Calculated properties

Formula & Space group & Functional & Result \\
\hline
BiCa$_{3}$P & R$\bar{3}$c, rhombohedral & r2SCAN+rVV10 & nearest-neighbour Ca–P distance 2.76 angstrom; nearest-neighbour Ca–Bi distance 3.22 angstrom \\
Cu$_{3}$PTe$_{4}$ & Pmn2$_{1}$, orthorhombic & HSE06 hybrid DFT & calculated smallest direct gap 0.38 eV; calculated E$_{g}$ (with SOC) 0.00 eV \\
CuMnHf$_{4}$ & P4/mmm, tetragonal & r2SCAN meta-GGA & E$_{f}$ -0.07 eV atom⁻¹ \\
Ga$_{5}$As$_{3}$S$_{3}$ & Pmm2, orthorhombic & r2SCAN meta-GGA & E(VB) − E(VB−1) 0.23 eV \\